Calculated properties

## Au5Cu4Ge (101) surface [P4/mmm], 9.2-Å-thick slab
DFT-PBEsol results
remark: doubtful
electronic DOS in a window of about ±0.2 eV centered on the Fermi energy: 0.309 states/eV per atom

## YZrZn2 [Fm-3m], (110) surface, 4.8 Å film
BEEF-vdW results
remark: doubtful: the average over energy may be far from the value at the Fermi level itself, and can even change the other way
electronic DOS in a window of about ±0.2 eV centered on the Fermi energy: 1.261 states/eV per atom

## Ca4Sn2N (001) surface [I41/amd], 7.2-Å-thick slab
hybrid DFT (HSE06) results
remark: doubtful
electronic DOS in a window of about ±0.2 eV centered on the Fermi energy: 0.549 states/eV per atom

## CuZnBi [Cmcm], freestanding sheet, 1L
DFT (r2SCAN) results
electronic DOS in a window of about ±0.2 eV centered on the Fermi energy: 0.232 states/eV per atom

## Y2SiSe (11-20) surface [R-3m], 12.1-Å-thick slab
r2SCAN+rVV10 results
electronic DOS in a window of about ±0.2 eV centered on the Fermi energy: 0.300 states/eV per atom

## Au3In5Sb (010) surface [Imm2], 13.9-Å-thick slab
DFT (r2SCAN) results
remark: doubtful
electronic DOS in a window of about ±0.2 eV centered on the Fermi energy: 0.410 states/eV per atom

## PtPd2Au (10-10) surface [R-3m], 8.0-Å-thick slab
hybrid DFT (HSE06) results
electronic DOS in a window of about ±0.2 eV centered on the Fermi energy: 0.739 states/eV per atom

## MnPt2Zn8 (010) surface [Immm], 7.0-Å-thick slab
optB88-vdW results
remark: not the ground state
electronic DOS in a window of about ±0.2 eV centered on the Fermi energy: 0.433 states/eV per atom
spin polarization near EF: -17.44 %
largest on-site spin moment: 3.764 μB

## PdNi2Sn4 (110) surface [C2/m], 3.9-Å-thick slab
DFT (r2SCAN) results
remark: doubtful
electronic DOS in a window of about ±0.2 eV centered on the Fermi energy: 0.602 states/eV per atom

## Hf2Rh2In (100) surface [P4/mbm], 7.5-Å-thick slab
hybrid DFT (HSE06) results
remark: doubtful
electronic DOS in a window of about ±0.2 eV centered on the Fermi energy: 0.567 states/eV per atom

## Au4Al3 (110) surface [I4/mmm], 4.9-Å-thick slab
DFT-PBEsol results
electronic DOS in a window of about ±0.2 eV centered on the Fermi energy: 0.340 states/eV per atom

## LuPtP [P-6m2]
TM results
electronic DOS in a window of about ±0.2 eV centered on the Fermi energy: 0.355 states/eV per atom
average Fermi velocity: 6.086 10⁵ m/s

## SrCaInN (110) surface [Cmcm], 10.6-Å-thick slab
r2SCAN+SOC results
electronic DOS in a window of about ±0.2 eV centered on the Fermi energy: 0.320 states/eV per atom

## Pd6NiAl2, slab model of the (001) surface, thickness ≈ 12 Å, indexed as {110} in the underlying tetragonal cell
DFT (r2SCAN) results
electronic DOS in a window of about ±0.2 eV centered on the Fermi energy: 0.567 states/eV per atom

## MnAl6Si2 (10-10) surface [P-62m], 17.7-Å-thick slab
DFT-PBEsol results
electronic DOS in a window of about ±0.2 eV centered on the Fermi energy: 0.416 states/eV per atom

## Co2Ni3As2, slab model of the (010) surface, thickness ≈ 11 Å, indices referred to the ordered cell, Ru substituted for the outermost Co
DFT (r2SCAN) results
remark: doubtful: a missing or small moment may come from starting with too little spin, or none
electronic DOS in a window of about ±0.2 eV centered on the Fermi energy: 0.983 states/eV per atom

## LaNi4Si2 (101) surface [I4/mcm], 5.1-Å-thick slab
r2SCAN+rVV10 results
electronic DOS in a window of about ±0.2 eV centered on the Fermi energy: 0.725 states/eV per atom

## Cd2SSe (100) surface [Pmmn], 9.7-Å-thick slab
MS-PBEl results
electronic DOS in a window of about ±0.2 eV centered on the Fermi energy: 0.150 states/eV per atom

## Na2IrO4 [C2/m], (001) surface, 5.2 Å film
DFT (r2SCAN) results
electronic DOS in a window of about ±0.2 eV centered on the Fermi energy: 0.445 states/eV per atom
spin polarization near EF: 98.95 %
largest on-site spin moment: 0.498 μB

## Bi2Te3-type indium(III) telluride, freestanding sheet, 2-layer slab
r2SCAN+D3(BJ) results
electronic DOS in a window of about ±0.2 eV centered on the Fermi energy: 0.314 states/eV per atom

## LaHfRh2 (110) surface [P4/mmm], 4.6-Å-thick slab
r2SCAN+SOC results
remark: doubtful
electronic DOS in a window of about ±0.2 eV centered on the Fermi energy: 0.644 states/eV per atom

## SrIrCoB2 (100) surface [I-4m2], 5.6-Å-thick slab
HSE12s results
electronic DOS in a window of about ±0.2 eV centered on the Fermi energy: 0.356 states/eV per atom

## Sr4Ag (101) surface [I4/m], 11.2-Å-thick slab
hybrid DFT (HSE06) results
electronic DOS in a window of about ±0.2 eV centered on the Fermi energy: 0.957 states/eV per atom

## SrSnS2F (100) surface [P4/nmm], 5.8-Å-thick slab
DFT (r2SCAN) results
electronic DOS in a window of about ±0.2 eV centered on the Fermi energy: 0.333 states/eV per atom

## Hf3TiAs4 (11-20) surface [P3m1], 9.3-Å-thick slab
DFT-PBEsol results
electronic DOS in a window of about ±0.2 eV centered on the Fermi energy: 0.589 states/eV per atom

## Ru3Co (0001) surface [P63/mmc], 8.3-Å-thick slab
DFT-PBEsol results
electronic DOS in a window of about ±0.2 eV centered on the Fermi energy: 1.148 states/eV per atom

## HfPd2Ag (110) surface [P4/mmm], 12.0-Å-thick slab
HSE12s results
electronic DOS in a window of about ±0.2 eV centered on the Fermi energy: 0.344 states/eV per atom

## FeCo4Ni4 (001) surface [I4/mmm], 6.9-Å-thick slab
DFT (LDA) results
electronic DOS in a window of about ±0.2 eV centered on the Fermi energy: 1.406 states/eV per atom
spin polarization near EF: -73.09 %
largest on-site spin moment: 3.035 μB

## Mg2Pd2Ga3 (001) surface [C2/m], 6.2-Å-thick slab
r2SCAN+SOC results
electronic DOS in a window of about ±0.2 eV centered on the Fermi energy: 0.832 states/eV per atom

## ScInAl [P-6m2]
WC results
electronic DOS in a window of about ±0.2 eV centered on the Fermi energy: 0.434 states/eV per atom
average Fermi velocity: 4.906 10⁵ m/s

## Rh5Ge3 (100) surface [Pbam], 5.4-Å-thick slab
r2SCAN+D3(BJ)-ATM results
electronic DOS in a window of about ±0.2 eV centered on the Fermi energy: 0.827 states/eV per atom

## Fe2Pt (001) surface [I41/amd], 16.9-Å-thick slab
DFT-PBEsol results
electronic DOS in a window of about ±0.2 eV centered on the Fermi energy: 0.986 states/eV per atom
largest on-site spin moment: 2.924 μB